Simulation summary

Crystal; Space group; Case; Functional; Remark; Result
clean surface of InGaZnO4 in the amorphous phase; -; "F atom (in ClF2; bonded to Cl) of reacted ClF3 (split into ClF2 (on In and O) and F (on Zn)), adsorbate coverage of 0.86 per nm²"; PBEsol ΔSCF on r²SCAN+rVV10 geometries; "its lab check passed, but had no case like this; one small patch, and a learned potential made the glass; other products may be lower; less sure, as electrons probably drifted into a level that the hole pulls down"; core-level F 1s binding energy (from the vacuum level of the adsorbate-free surface, calibrated to one measured line) 691.99 eV
wurtzite GaN; P63mc; N on Ga's site, net spin 1 μB at charge +1 and 0 μB at charge 0; DFT-r2SCAN; such values missed their lab check; "relaxation energy (charge +1, from the geometry of charge 0) 0.63 eV; Huang Rhys factor (charge +1, from the geometry of charge 0) 15; effective phonon energy (charge +1, along the +1/0 configuration coordinate) 37 meV; relaxation energy (charge 0, from the geometry of charge +1) 0.56 eV; Huang Rhys factor (charge 0, from the geometry of charge +1) 15; effective phonon energy (charge 0, along the +1/0 configuration coordinate) 31 meV"
O-site N in amorphous Ga-Zn mixed oxide ([Ga]:[Zn] = 1:5); -; at the oxygen site bound to gallium at 1.82 and 1.84 Å and to zinc at 1.98 Å before defect formation; HISS; "a learned potential made the glass; not checked against measurements, and a related check on crystals missed; one site in one model"; "reaction energy of filling the O vacancy (negative if favourable) (from ½N2, charge 0 when empty and -1 when filled, Fermi level at the conduction band minimum) -1.05 eV; reaction energy of filling the O vacancy (negative if favourable) (from ½N2, charge +2 when empty and -1 when filled, Fermi level at the conduction band minimum) -1.85 eV"
methyl-functionalized amorphous SiO2 (model of SiOCH) with 2.8 Si-CH3/nm² and 1.4 OH/nm²; -; "reaction SiMe3(NHSiMe3) → hmds* + H* (by N-H scission, opening one of the surface's Si-O bonds; SiMe3(NHSiMe3) = hexamethyldisilazane), at a gas pressure of 10 Pa, in a 1.45 nm² simulation cell"; transition-state theory on optB88-vdW//r²SCAN+rVV10; "r2SCAN+rVV10 missed its lab check on sticking probabilities; a higher saddle may lie on the way; one patch of a glass that a learned potential made; the saddle may be that of another motion; the slab may have a lower form; with estimated vibrations"; log10 of the rate constant of the reaction from the adsorbed state in s⁻¹ (250 °C) -8.6
clean (110) surface of molybdenum; -; "reaction MoCp2H2 → C10H11Mo* + H* (by C-H scission; MoCp2H2 = bis(cyclopentadienyl)dihydridomolybdenum), slab cell with a surface area of 1.12 nm²"; optB88-vdW//r²SCAN+rVV10; "r2SCAN+rVV10 missed its lab check on barriers; the adsorbed molecule has a nearly broken bond"; activation barrier (from the adsorbed state) 0.49 eV
amorphous indium gallium zinc oxide with an atomic ratio of In:Ga:Zn = 2:2:1; -; "O atom (bonded to 1 In, 1 Ga and 2 Zn; 3.31 Å from the defect) at interstitial H (charge -1; as H on metal; nearest metals Zn at 1.6 Å, In at 1.9 Å, In at 3.0 Å, Zn at 3.3 Å and Zn at 3.3 Å)"; DFT-r2SCAN; "such values missed their lab check; a learned potential made the glass; usually not the lowest form at this charge; includes a lasting rearrangement of the glass"; "quadrupole coupling C_Q of ¹⁷O 2.44 MHz; field-gradient asymmetry η 0.87"
Langmuir–Hinshelwood reaction AlH(CH3)2* + Ti(N(CH3)2)2Cl2* → AlH(CH3)2Cl* + Ti(N(CH3)2)2Cl* on the Al-terminated (110) facet of γ-phase TiAl; -; -; r²SCAN+rVV10//rev-vdW-DF2; "the same calculation in rev-vdW-DF2 missed its lab check; the saddle is only one stage's, and another may be higher; DFT didn't follow the whole path; the slab's lower magnetic state isn't used"; activation barrier from the separately adsorbed reactants 1.00 eV
Yb-substituted wurtzite AlN (4.17% cation-site substitution); -; no applied stress, one SQS realization with cell contents Al46Yb2N48, uniformly poled (one domain); DFT (LDA); the same calculation in r2SCAN+rVV10 missed its lab check; "piezoelectric constant d33 7.0 pm/V; piezoelectric constant d31 -2.9 pm/V; piezoelectric constant d15 -3.4 pm/V; piezoelectric constant d33,f of a clamped film (along c) 5.03 pm/V"
fragmentation Ta(NH2)Cl3(a) → TaCl3(a) + NH2(a) on (10-11)-oriented ε-TaN with nitrogen termination; -; -; optB88-vdW//rev-vdW-DF2; the same calculation in rev-vdW-DF2 missed its lab check; activation barrier from the adsorbed reactant 0.50 eV
orthorhombic Ta-Pd compound TaPd2; Immm; -; DFT-PBEsol; not checked against measurements; "squared Drude plasma energy (along a) 43.8 eV²; squared Drude plasma energy (along b) 36.5 eV²; squared Drude plasma energy (along c) 14.6 eV²"
H loss from adsorbed CHOH to give HCO* and H* on β-Mo2N(001) with Mo/N termination; -; -; rev-vdW-DF2; "not checked against measurements; the program warned about an electronic state"; reaction energy (each species adsorbed separately) -1.11 eV
bare Ru(0001); -; "MoO2Cl2 adsorbed on a full inhibitor layer of (dimethylamino)trimethylsilane (bound by SiMe3(NMe2) → SiC5H14N* + ½ H2; 1.9 per nm²), less one molecule per cell,, 1.57 nm² cell"; transition-state theory on r²SCAN+rVV10; "not checked against measurements; with estimated vibrations"; "Arrhenius activation energy of molecular desorption (400 °C) 3.47 eV; log10 of the prefactor of molecular desorption in s⁻¹ (400 °C) 17.4; log10 of the rate constant of molecular desorption in s⁻¹ (250 °C) -16.1; log10 of the rate constant of molecular desorption in s⁻¹ (400 °C) -8.6; log10 of the rate constant of molecular desorption in s⁻¹ (550 °C) -3.9"
amorphous In-Ga-Zn oxide (In:Ga:Zn = 5:1:3); -; "In atom (bonded to 5 O; to 6 O without the defect; 2.35 Å from the defect) at an O vacancy (charge +2; the missing O was bonded to 2 In and 1 Zn; nearest metals Zn at 2.2 Å, In at 2.3 Å, In at 2.7 Å, Zn at 3.2 Å and In at 3.3 Å)"; DFT-r2SCAN; "not checked against measurements; a learned potential made the glass; without the cell's charged background, about 0.2 eV higher per unit of positive charge; with the core hole its sign may differ"; "initial-state In 1s binding-energy shift (relative to its element's mean in the defect-free film) 0.34 eV; initial-state In 1s binding-energy shift (relative to the same atom without the defect) 0.58 eV"
amorphous Al2O3 with 7.2 OH per nm²; -; Ti atom (bonded to 4 Br, and to 2 O of the surface) of intact adsorbed TiBr4, coverage 0.90 per nm²; r²SCAN on r²SCAN+rVV10 geometries; "one small patch, and a learned potential made the glass; the surface is metastable, as it has a lower form; partly dissociated, with a bond stretched by over 18%; a bond of the surface opens"; Bader charge of Ti (ground state) 2.05 e
clean (110) surface of tungsten; -; "reaction ethanedithiol → C2H5S2* + H* (by S-H scission; ethanedithiol = 1,2-ethanedithiol), at a gas pressure of 10 Pa, in a 1.13 nm² simulation cell"; transition-state theory on optB88-vdW//r²SCAN+rVV10; "r2SCAN+rVV10 missed its lab check on sticking probabilities; with estimated vibrations"; "log10 of the net rate per site in s⁻¹, ignoring competing reactions (150 °C) 4.4; log10 of the net rate per site in s⁻¹, ignoring competing reactions (250 °C) 4.4; log10 of the net rate per site in s⁻¹, ignoring competing reactions (350 °C) 4.3; log10 of the net rate per site in s⁻¹, ignoring competing reactions (450 °C) 4.3"
gas-phase dissociative electron attachment e⁻ + Zn(SiMe3)2 → Zn(SiMe3)⁻ + SiMe3; -; -; B2GP-PLYP-D3(BJ)//ωB97X-D3(BJ); not checked against measurements; thermochemical threshold energy at 0 K 1.88 eV